Bi2Te3-type In2Te3 in R-3m, Zr substituting for In, 1 in 14 | r²SCAN+D3(BJ) | lattice constant a: 4.246 Å | lattice constant c: 30.23 Å | mean distance from the doped site to its 6 nearest neighbours: 2.939 Å | change in volume per atom: 1.987 %
HfO5Y2 in C2/c | hybrid DFT (HSE06) | lattice constant a: 11.73 Å | lattice constant b: 5.489 Å | lattice constant c: 7.633 Å
C5Hf2Nb2V in R3m, Ti_V center, substitution level 1/4 | DFT (r2SCAN) | lattice constant a: 3.182 Å | lattice constant c: 38.74 Å | mean distance from the doped site to its 6 nearest neighbours: 2.193 Å | change in volume per atom: 0.565 %
Al2NiPt in Fm-3m | DFT (r2SCAN) | lattice constant a: 5.949 Å | density: 9.708 g/cm³ | mean distance to the nearest neighbour: 2.576 Å | shortest distance between two atoms: 2.576 Å
In3Ga4AlSb8 in Cm | DFT (r2SCAN) | lattice constant a: 7.715 Å | lattice constant b: 4.454 Å | lattice constant c: 29.26 Å
In3Pd4 in R-3, Sn_In center, substitution level 1/12 | DFT (r2SCAN) | lattice constant a: 12.23 Å | lattice constant c: 5.583 Å | mean distance from the doped site to its 14 nearest neighbours: 3.027 Å | change in volume per atom: 0.393 %
1T-S2V, Sb_S center, substitution level 1/18 | rVV10 | lattice constant a: 3.261 Å | lattice constant c: 5.878 Å | mean distance from the doped site to its 3 nearest neighbours: 2.862 Å | change in volume per atom: 2.195 %
Pd3Te2 in Cmcm | DFT (r2SCAN) | lattice constant a: 3.896 Å | lattice constant b: 12.76 Å | lattice constant c: 7.975 Å
AsRuTe in P-1, Si_As center, substitution level 1/12 | DFT (r2SCAN) | lattice constant a: 6.324 Å | lattice constant b: 6.393 Å | lattice constant c: 6.439 Å | mean distance from the doped site to its 4 nearest neighbours: 2.483 Å | change in volume per atom: -0.203 %
CN6Nb6W in Cm, O_N center (site 3 of 6), substitution level 1/12 | DFT (r2SCAN) | lattice constant a: 18.00 Å | lattice constant b: 2.946 Å | lattice constant c: 5.861 Å | mean distance from the doped site to its 6 nearest neighbours: 2.248 Å | change in volume per atom: 0.121 %
ordered Ba0.5Sr0.25Ca0.25 in Cm, Zr_Ca center, substitution level 1/9 | DFT-PBEsol | lattice constant a: 7.152 Å | lattice constant b: 4.132 Å | lattice constant c: 13.78 Å | mean distance from the doped site to its 12 nearest neighbours: 3.917 Å | change in volume per atom: -2.757 %
IrN3Sr3 in P63/m, O_N center, substitution level 1/12 | DFT (r2SCAN) | lattice constant a: 7.694 Å | lattice constant c: 5.279 Å | change in volume per atom: -0.453 %
ordered Mg0.5Zn0.5S in I-42d | DFT (r2SCAN) | lattice constant a: 5.538 Å | lattice constant c: 11.01 Å | density: 3.026 g/cm³ | mean distance to the nearest neighbour: 2.369 Å | shortest distance between two atoms: 2.345 Å
AgCd2GaTe4 in I-42m | DFT (r2SCAN) | lattice constant a: 6.467 Å | lattice constant c: 12.60 Å
AlCu2Ti in P2/m | DFT (r2SCAN) | lattice constant a: 4.687 Å | lattice constant b: 2.607 Å | lattice constant c: 4.943 Å
UPbO4 in Pbcm, S substituting for O (2-fold site), 3.12% S | hybrid DFT (HSE06) | lattice constant a: 5.673 Å | lattice constant b: 8.126 Å | lattice constant c: 8.237 Å | mean distance from the doped site to its 2 nearest neighbours: 2.653 Å | change in volume per atom: 3.246 %
Mg2PN3 in Cmc21, Pd substituting for Mg, 1 in 12 | hybrid DFT (HSE06) | lattice constant a: 9.781 Å | lattice constant b: 5.693 Å | lattice constant c: 4.651 Å | mean distance from the doped site to its 4 nearest neighbours: 2.138 Å | change in volume per atom: 0.431 %
Al2O3 in P21/c, P_O center (site 1 of 3), doped with 8.33% phosphorus | DFT (r2SCAN) | lattice constant a: 3.084 Å | lattice constant b: 13.03 Å | lattice constant c: 5.360 Å | mean distance from the doped site to its 3 nearest neighbours: 2.432 Å | change in volume per atom: 9.305 %
Ga5In2Sb7 in P1, S_Sb center (site 5 of 7), substitution level 1/14 | DFT (r2SCAN) | lattice constant a: 4.424 Å | lattice constant b: 7.621 Å | lattice constant c: 13.20 Å | mean distance from the doped site to its 4 nearest neighbours: 2.536 Å | change in volume per atom: -0.939 %
Ga2In3P2Sb3 in C2 | DFT (r2SCAN) | lattice constant a: 13.65 Å | lattice constant b: 6.133 Å | lattice constant c: 9.607 Å
MgO3V in Cmcm, Si_Mg center, substitution level 1/6 | DFT-PBEsol | lattice constant a: 5.202 Å | lattice constant b: 10.01 Å | lattice constant c: 5.218 Å | mean distance from the doped site to its 5 nearest neighbours: 1.756 Å | change in volume per atom: -2.004 %
AgGaSeTe in I212121, Zn_Ga center, substitution level 1/8 | DFT (r2SCAN) | lattice constant a: 6.043 Å | lattice constant b: 6.250 Å | lattice constant c: 11.69 Å | mean distance from the doped site to its 4 nearest neighbours: 2.544 Å | change in volume per atom: -0.372 %
beta-Po | DFT-PBEsol | lattice constant a: 4.764 Å | lattice constant c: 5.449 Å | density: 9.723 g/cm³ | mean distance to the nearest neighbour: 3.296 Å | shortest distance between two atoms: 3.296 Å; vs experiment: a = 5.09, c = 4.93 Å (R-3m, above 348 K, hexagonal axes), density = 9.4 g/cm³ (β, hexagonal, 293 K)
LaZnC in C2/m, Mg substituting for Zn, 1 in 8 | DFT (r2SCAN) | lattice constant a: 7.809 Å | lattice constant b: 4.009 Å | lattice constant c: 8.231 Å | mean distance from the doped site to its 3 nearest neighbours: 2.619 Å | change in volume per atom: 2.148 %
GaI4In2Na in P2/m | DFT (r2SCAN) | lattice constant a: 8.221 Å | lattice constant b: 4.735 Å | lattice constant c: 8.395 Å
Au4GaSr2Zn3 in C222, Al_Zn center (4-fold site), substitution level 1/9 | DFT-PBEsol | lattice constant a: 6.329 Å | lattice constant b: 6.487 Å | lattice constant c: 10.14 Å | mean distance from the doped site to its 4 nearest neighbours: 2.568 Å | change in volume per atom: -0.024 %
Al3CoNiRh in P4mm, Pt_Rh center, substitution level 1/4 | DFT-PBEsol | lattice constant a: 2.900 Å | lattice constant c: 8.685 Å | mean distance from the doped site to its 14 nearest neighbours: 2.734 Å | change in volume per atom: 0.691 %
Au4Cu3NiSn4 in Pmmm | DFT (r2SCAN) | lattice constant a: 4.031 Å | lattice constant b: 4.153 Å | lattice constant c: 12.79 Å
CrGaSe3 in P21/m | r²SCAN+rVV10 | lattice constant a: 6.292 Å | lattice constant b: 3.727 Å | lattice constant c: 10.09 Å | density: 5.074 g/cm³ | mean distance to the nearest neighbour: 2.421 Å | β of the conventional cell: 97.14 °
GaNTi2 in P63/mmc, Sn_Ti center, substitution level 1/16 | DFT (r2SCAN) | lattice constant a: 3.003 Å | lattice constant c: 13.53 Å | mean distance from the doped site to its 3 nearest neighbours: 2.638 Å | change in volume per atom: 2.494 %
AgCs2F6Tl in Fm-3m, Ga_Tl center, substitution level 1/4 | DFT (r2SCAN) | lattice constant a: 9.081 Å | mean distance from the doped site to its 6 nearest neighbours: 1.922 Å | change in volume per atom: -2.415 %
BaO3Zr in I4/mcm, Cr_Zr center, substitution level 1/8 | DFT-PBEsol | lattice constant a: 5.860 Å | lattice constant c: 8.295 Å | mean distance from the doped site to its 6 nearest neighbours: 1.968 Å | change in volume per atom: -2.252 %